HfCl4 adsorbed on methylated amorphous SiO2 as a model for SiOCH, with 2.8 Si–CH3 nm⁻² and 1.4 OH nm⁻² (1.45 nm² cell) was studied in transition-state theory on optB88-vdW//r2SCAN+rVV10 (remark: not checked against measurements; one patch of a glass that a learned potential made; the slab may have a lower form), where its Arrhenius activation energy of molecular desorption (250 °C) equals 0.92 eV, its log10 of the rate constant of molecular desorption in s⁻¹ (150 °C) equals 5.8, its log10 of the rate constant of molecular desorption in s⁻¹ (250 °C) equals 7.9, its log10 of the rate constant of molecular desorption in s⁻¹ (350 °C) equals 9.3 and its log10 of the rate constant of molecular desorption in s⁻¹ (450 °C) equals 10.3.

Within transition-state theory on r2SCAN+rVV10, (dimethylamino)dimethyl(octyl)silane adsorbed on amorphous Si3N4 with surface densities of 4.3 NH2 and 4.3 NH per nm² (2.33 nm² cell) (remark: not checked against measurements; one patch of a glass that a learned potential made; the slab has a lower form) is found to have a Arrhenius activation energy of molecular desorption (250 °C) of 0.99 eV, a log10 of the prefactor of molecular desorption in s⁻¹ (250 °C) of 20.2, a log10 of the rate constant of molecular desorption in s⁻¹ (150 °C) of 8.3, a log10 of the rate constant of molecular desorption in s⁻¹ (250 °C) of 10.6 and a log10 of the rate constant of molecular desorption in s⁻¹ (350 °C) of 12.1.